Formula & Symmetry & System & Method & Remark & Result \\
\hline
rhombohedral AlBNP & #160 & neutral nitrogen vacancy defect, periodic cell with 28 atoms & optB88-vdW & - & net spin magnetic moment per cell 1 Bohr magnetons; highest spin magnetic moment among all atomic sites 0.216 Bohr magnetons \\
Cd3Zn2S4Te & Cm & Mn substituting for Zn (next to 1 S and 3 Te), 1 in 6 & DFT (PBE) & doubtful: the moment doesn't fit the electron count, so bands are partly filled on this k-mesh & net spin magnetic moment per cell 4.875 Bohr magnetons; highest spin magnetic moment among all atomic sites 4.463 Bohr magnetons \\
trigonal Zn2SSe & #156 & neutral zinc vacancy defect (site 2 of 6), periodic cell with 36 atoms & DFT-LDA & doubtful & net spin magnetic moment per cell 0.452 Bohr magnetons; highest spin magnetic moment among all atomic sites 0.075 Bohr magnetons \\
trigonal AlGa2N3 & #156 & carbon substituting for nitrogen (site 5 of 6), 16.7% C doping & DFT (PBE) & doubtful & net spin magnetic moment per cell 0.210 Bohr magnetons; highest spin magnetic moment among all atomic sites 0.094 Bohr magnetons \\
Li2CrO4 & Cmcm & neutral Li vacancy (6-fold site), 28-atom cell & DFT (PBEsol) & doubtful: the moment doesn't fit the electron count, so bands are partly filled on this k-mesh & net spin magnetic moment per cell 0.775 Bohr magnetons; highest spin magnetic moment among all atomic sites 0.105 Bohr magnetons \\
α-titanium nitride bromide & - & sulfur substituting for bromine, 12.5% S doping & PBE+D3(BJ) & doubtful: the moment doesn't fit the electron count, so bands are partly filled on this k-mesh & net spin magnetic moment per cell 0.555 Bohr magnetons; highest spin magnetic moment among all atomic sites 0.249 Bohr magnetons \\
Ga3AlPAs3 & Pm & neutral Al vacancy, 32-atom cell & PBE+D3(BJ) & doubtful: the moment doesn't fit the electron count, so bands are partly filled on this k-mesh & net spin magnetic moment per cell 1.884 Bohr magnetons; highest spin magnetic moment among all atomic sites 0.299 Bohr magnetons \\
moly disulfide (MoS2) & - & phosphorus substituting for sulfur in a sheet, 7.14% P doping & DFT (PBEsol) & - & net spin magnetic moment per cell 0.989 Bohr magnetons; highest spin magnetic moment among all atomic sites 0.096 Bohr magnetons \\
trigonal SbBN2 & #164 & sulfur substituting for nitrogen (next to 3 B), 1 out of 16 & DFT-LDA & doubtful: the moment doesn't fit the electron count, so bands are partly filled on this k-mesh & net spin magnetic moment per cell 0.875 Bohr magnetons; highest spin magnetic moment among all atomic sites 0.085 Bohr magnetons \\
rhombohedral Ba2PCl & #166 & neutral phosphorus antisite on the chlorine site, periodic cell with 28 atoms & DFT-LDA & - & net spin magnetic moment per cell 2 Bohr magnetons \\
theta-aluminum(III) oxide & - & neutral aluminum vacancy defect (6-fold site), periodic cell with 30 atoms & SCAN & - & net spin magnetic moment per cell 3 Bohr magnetons; highest spin magnetic moment among all atomic sites 0.538 Bohr magnetons \\
Ge3Si3N8 & R3 & neutral Si vacancy, 28-atom cell & DFT (PBE) & - & net spin magnetic moment per cell 4 Bohr magnetons; highest spin magnetic moment among all atomic sites 0.769 Bohr magnetons \\
rock-salt barium monoselenide & - & neutral selenium vacancy defect, periodic cell with 32 atoms & DFT (PBEsol) & doubtful: the moment doesn't fit the electron count, so bands are partly filled on this k-mesh & net spin magnetic moment per cell 0.750 Bohr magnetons; highest spin magnetic moment among all atomic sites 0.015 Bohr magnetons \\
WSe2 & P63/mmc & neutral Se-on-W antisite, under -1.2% of biaxial strain in the (0001) plane, 24-atom cell & PBEsol0 & doubtful & net spin magnetic moment per cell 0.500 Bohr magnetons; highest spin magnetic moment among all atomic sites 0.116 Bohr magnetons \\
monoclinic TiZrHf2O8 & #6 & neutral hafnium vacancy defect (site 1 of 2), periodic cell with 24 atoms & DFT (PBE) & - & net spin magnetic moment per cell 4 Bohr magnetons; highest spin magnetic moment among all atomic sites 0.668 Bohr magnetons \\
rhombohedral AlInN2 & #160 & carbon substituting for nitrogen (next to 1 Al and 3 In), 1 out of 14 & DFT-LDA & doubtful: the moment doesn't fit the electron count, so bands are partly filled on this k-mesh & net spin magnetic moment per cell 0.778 Bohr magnetons; highest spin magnetic moment among all atomic sites 0.193 Bohr magnetons \\